| formula | space group | case | method | remark | ⁶⁹Ga quadrupolar coupling constant CQ [MHz] |
|---|---|---|---|---|---|
| wurtzite GaN | P63mc | Cd on Ga's site next to Zn on Ga's site, charge 0, spin 1, about C1 symmetry, nucleus: Ga with 4 N at 1.93 to 1.95 Å, 1.93 Å from the atom with the most spin, mean of 2 alike | PBEsol on HSE06 geometries | the sign means little, as η is near 1 | -6.08 |